DFT results

Crystal  Space group  Case  Theory  Remark  Result
germanium  No. 227  P on Ge's site at the 30° Shockley partial, Burgers vector 1/6⟨112⟩, line along ⟨110⟩, glide plane (111), core structure: glide set, with its core atoms paired along the line, one defect per 16.1 Å of line  HSE06 on r²SCAN geometries  the same calculation in r2SCAN missed its lab check in Si; an electronic state is unsure  binding energy to the dislocation (positive = attractive) at a Fermi level 0.11 eV above the VBM 0.30 eV; binding energy to the dislocation (positive = attractive) at a Fermi level 0.61 eV above the VBM 0.30 eV
Mo  Im-3m  In on Mo's site at the 1/2⟨111⟩ screw dislocation, Burgers vector 1/2⟨111⟩, line along ⟨111⟩, one defect per 8.1 Å of line  RPBE on PBEsol geometries  the same calculation in r2SCAN missed its lab check in other metals  binding energy to the dislocation (positive = attractive) 0.59 eV
carborundum  No. 186  N on C's site at the threading edge (a-type) dislocation, 4H, Burgers vector b = 1/3⟨11-20⟩, dislocation line ∥ [0001], (11̄00) glide plane, most stable core found, one defect every 10.1 Å along the dislocation  HSE06 on r²SCAN geometries  the same calculation in r2SCAN missed its lab check in Si; may not be converged with the cell's size; a better reconstructed core would probably bind less  defect–dislocation interaction energy at EF = Eg/2 above the VBM, attraction counted as positive, charge -1 at the core and +1 in bulk 2.05 eV; binding energy to the dislocation in charge state +1 (positive = attractive) 1.61 eV
elemental silicon  No. 227  interstitial Fe at the Frank partial of interstitial type, Burgers vector 1/3⟨111⟩, line along ⟨110⟩, fault plane (111), core structure: 5/7 ring, with every atom fourfold, one defect per 15.4 Å of line  r²SCAN  this method missed its lab check; an electronic state is unsure  binding energy to the dislocation (positive = attractive) at a Fermi level 0.16 eV above the VBM 0.62 eV; binding energy to the dislocation (positive = attractive) at a Fermi level 0.42 eV above the VBM 0.53 eV
gallium monoarsenide  No. 216  Fe on Ga's site at the Ga core of the 30° Shockley partial, Burgers vector 1/6⟨112⟩, line along ⟨110⟩, glide plane (111), core structure: glide set, with its core atoms paired along the line, one defect per 16.0 Å of line  dielectric-dependent r²SCAN hybrid on r²SCAN geometries  the same calculation in r2SCAN missed its lab check in Si; includes the potential of a charged line, which depends on the cell  defect–dislocation interaction energy at EF = Eg/2 above the VBM, attraction counted as positive, charge +1 at the core and -1 in bulk 0.14 eV
wolfram  No. 229  Pd on W's site at the 1/2⟨111⟩ edge dislocation, b = 1/2⟨111⟩, ξ ∥ ⟨112⟩, (110) glide plane, defect repeated periodically every 7.7 Å along the line  PBEsol  the same calculation in r2SCAN missed its lab check  binding energy to the dislocation (positive = attractive) 1.30 eV
elemental rhodium  No. 225  In on Rh's site at the 1/2⟨110⟩ edge dislocation, b = 1/2⟨110⟩, ξ ∥ ⟨112⟩, (111) glide plane, defect repeated periodically every 9.3 Å along the line  RPBE on PBEsol geometries  the same calculation in r2SCAN missed its lab check in other metals  binding energy to the dislocation (positive = attractive) 0.65 eV
Cu  Fm-3m  Mo on Cu's site at the 1/2⟨110⟩ 60° dislocation, Burgers vector 1/2⟨110⟩, line along ⟨110⟩, glide plane (111), one defect per 7.6 Å of line  RPBE on PBEsol geometries  the same calculation in r2SCAN missed its lab check  binding energy to the dislocation (positive = attractive) 0.10 eV